When ZrVP (Pnma) (r2SCAN structure, axes b < a < c) is calculated with LAK, the mean Fermi velocity vF is 3.51 ×10⁵ m/s.
When an adsorbed hydrogen atom on a rhodium (111) surface already carrying 1.9 cyclopentadienyl ligands per square nanometer (1.57 nm² cell) is calculated with rev-vdW-DF2 (remark: this method missed its lab check on clean surfaces; the clean surface's cell may differ in width), the E_ads − E_ads(clean surface), positive if weaker is 0.02 eV.
When an In atom (bonded to 6 O; to 5 O without the defect; 2.73 Å from the defect) at interstitial H (charge -1; as a hydroxyl; nearest metals Ga at 2.6 Å, In at 2.7 Å, In at 2.7 Å, In at 2.9 Å and Zn at 3.0 Å) in low-density a-InGaZnO4 (ρ = 5.24 g/cm³) is calculated with LAK on r2SCAN geometries (remark: such values missed their lab check, which had only other elements; a learned potential made the glass; metals trap two of the electrons, and in HSE06 such forms are almost never as stable as charge +1; includes a lasting rearrangement of the glass; the sign means little, as η is near 1), the ¹¹⁵In NMR quadrupolar coupling parameter C_Q is 166 MHz.
When the gas-phase EI fragmentation RhHF2 + e⁻ → [RhF2]⁺ + H + 2e⁻ is calculated with PBE0-D3(BJ)//ωB97X-D3(BJ) (remark: not checked against measurements), the thermochemical threshold at 0 K is 12.71 eV.
When the gas-phase reaction Te(NCO)2 → Te(NCO) + NCO is calculated with a collision-limit estimate on PBE0-D3(BJ) (remark: not checked against measurements), the upper limit of log10 k∞ (k∞ in s⁻¹) at 200 °C is -9.0, the upper limit of log10 k∞ (k∞ in s⁻¹) at 300 °C is -4.3 and the upper limit of log10 k∞ (k∞ in s⁻¹) at 400 °C is -1.0.
When the reaction [C5H13O2Si]* + Ru(tmm)(CO)3 → [C5H13O2Si]Ru(tmm)(CO)2* + CO (Ru(tmm)(CO)3 = tricarbonyl(trimethylenemethane)ruthenium) at a full inhibitor layer of trimethoxy(propyl)silane (bound by Si(nPr)(OMe)3 + H* → SiC5H13O2* + CH4O; 1.8 per nm²), less one molecule per cell, on TiN(111) + 1 ML O (next-layer N sites) + 1/3 ML H (on O) (1.62 nm² cell, gas at 10 Pa) is calculated with transition-state theory on r2SCAN+rVV10 (remark: not checked against measurements; with estimated vibrations), the log10 of the pre-exponential factor for the reaction from the adsorbed state in s⁻¹ at 250 °C is 13.3 and the log10 of the first-order rate constant for reaction of the adsorbed species, in s⁻¹, at 250 °C is -4.6.
When an isolated system of one neutral selenium atom and one neutral hafnium atom (lowest electronic state found, positive if the Hf end is positive) is calculated with scalar-relativistic r2SCAN, the dipole moment at R = 1.4 Å is -0.41 D, the dipole moment at R = 1.5 Å is 1.08 D, the dipole moment at R = 1.6 Å is 1.78 D, the dipole moment at R = 1.8 Å is 2.71 D, the dipole moment at R = 2 Å is 3.48 D and the dipole moment at R = 2.2 Å is 4.30 D.
We ran ωB97M-V/C-PCM//B3LYP-D4 on the aqueous cleavage of the Si-Si bond of Si(OH)3-SiH3 (a cluster model of silicon) by OH⁻ (2 further explicit waters, etchant at 1 mol/L, associative path) (remark: this method missed its lab check) and found that its ΔG(separated reactants → reactant complex) at 25 °C is -32.0 kJ mol⁻¹, its ΔG‡(TS1) vs. separated reactants (Si–O formation + H transfer, 25 °C) is 11.7 kJ mol⁻¹, its relative free energy ΔG of the adduct IM1 at 25 °C (separated reactants taken as zero) is -7.2 kJ mol⁻¹, its free energy of the second transition state (Si–Si bond breaking) with respect to the isolated reactants at 25 °C is -10.6 kJ mol⁻¹, its free energy of intermediate 2, with the bond cleaved and a new group on the centre, relative to the isolated reactants at 25 °C is -49.4 kJ mol⁻¹ and its free energy of the H-transfer transition state TS3 relative to the isolated reactants at 25 °C is -43.6 kJ mol⁻¹.
When CH3N(C)CH3(a) → N(CH3)2(a) + C(a), RhAl(110), Al/Rh termination is calculated with RPBE//rev-vdW-DF2 (remark: not checked against measurements), the reaction energy with each species adsorbed separately is 1.91 eV.
When gamma-VH2 (Fm-3m) is calculated with r2SCAN+rVV10//rev-vdW-DF2 (remark: not checked against measurements), the ΔHf(298 K) from V(s) and H2(g, 1 bar), harmonic approximation is -0.212 eV per atom.
We ran r2SCAN + Boltzmann transport with electron-phonon scattering on SrTl (Pm-3m) (remark: this method missed its lab check; the phonons aren't converged) and found that its phonon-limited electrical resistivity at 295 K is 33.6 micro-ohm cm and its EMFP at 295 K (ρλ product / phonon-limited resistivity) is 4.08 nm.
We ran HSE06 on r2SCAN+rVV10 geometries on Zr-doped 180° (110) domain wall (Zr on the Hf site) in the polar orthorhombic Pca2_1 phase of Hf0.5Zr0.5O2 (with the tetragonal pattern reversed and the polar layers in register, cations ordered in planes that alternate along c, charge 0, defect at (0, 0, 0) of the non-polar parent's cell, one defect per 74 Å² of wall, wall moving with oxygen crossing the cation plane) (remark: not checked against measurements; depends on the cell's width) and found that its energy barrier for the domain wall to step through the defect in the easier direction is 0.254 eV, its harder-direction activation barrier for a domain-wall step across the defect is 0.255 eV, its overall barrier to wall passage through the defect, lower-barrier direction is 0.284 eV, its Ea for domain-wall motion past the defect (overall, hard direction) is 0.285 eV and its energy barrier for moving the defect-free domain wall over the same wall area is 0.283 eV.
We ran HSE06 hybrid DFT on an oxygen-site vacancy (V(O)) in alpha-quartz SiO2 (P3221) (net spin 1 μB at charge +1 and 0 μB at charge 0, in a metastable form at charge 0) (remark: one charge is never the lowest (negative U); from an extrapolated curve; such barriers missed their lab check, and real ones can be far lower) and found that its hole capture barrier Eb (classical, CCD, initial charge state q = 0) is 2.06 eV.
When the reaction MoCl5 → MoCl4* + Cl* on bare (111) face of platinum (1.07 nm² cell, gas at 10 Pa) is calculated with transition-state theory on optB88-vdW//r2SCAN+rVV10 (remark: r2SCAN+rVV10 missed its lab check on sticking probabilities; its electronic state is in doubt), the decadic logarithm of the reverse reaction rate constant, k in s⁻¹, at 250 °C is 11.0.
We ran RPBE//rev-vdW-DF2 on the reaction SiH4* → SiH3* + H* on Mo(110) precovered with 8.0 O per nm² (1.12 nm² cell) (remark: the layer rearranges into a higher form than its reference, and a lower one may exist; the clean surface's value is doubtful; the top lies below the separated reactants or products) and found that its change in apparent activation energy relative to the clean surface, both measured from the gas phase is 0.63 eV.
We ran transition-state theory on rev-vdW-DF2//r2SCAN+rVV10 on the etch step (*Si)3SiH + H2O(g) + H2O(g) → (*Si)3Si(OH) + H2(g) + H2O(g) (H2O replacing H, with a second H2O as the proton's relay) on Si(111), with one H on each top Si atom (1.15 nm² cell) (remark: r2SCAN+rVV10 missed its lab check on barriers) and found that its log10 of the rate constant (s⁻¹) from the adsorbed state at 25 °C is -6.7, its log10 of the rate constant (s⁻¹) from the adsorbed state at 250 °C is 0.3 and its log10 of the rate constant (s⁻¹) from the adsorbed state at 600 °C is 3.9.